An S atom (in C2H5S; bonded to C, and to 3 Y of the surface) of reacted EtSH (split into C2H5S (on Y) and H (on O)) on fluorinated bixbyite Y2O3(111), with 3.1 bridging F per nm² (coverage 0.52 per nm²) was studied in HSE06 ΔSCF on r²SCAN+rVV10 geometries (remark: not checked against measurements; other products may be lower), where its core-level S 2p3/2 binding-energy shift (relative to S bonded to H and C in gaseous EtSH) equals -3.06 eV.